crystal, space group, theory, result
rhombohedral Bi2InTe4, "R-3m, No. 166", r2SCAN+rVV10, calculated band gap with spin-orbit coupling 0.00 eV
CrI3, C2/m, r2SCAN+U+rVV10, rms displacement along one axis at 0 K (Cr) 0.045 Å; rms displacement along one axis at 0 K (I) 0.044 Å